DFT results

compound & system & functional & remark & formation energy with Fermi level in mid gap [eV] \\
\hline
zircon O4ScV & molybdenum at the vanadium position, in the growth that favours it most & r2SCAN with HSE06 band edges & further charges may be stable & -0.53 \\